DFT results

ZrGeTe₄(010)/Ge(110) heterostructure; r2SCAN+rVV10 with HSE06 band edges; valence band step from Ge to ZrGeTe₄ -0.473 eV; conduction band step from Ge to ZrGeTe₄ -0.506 eV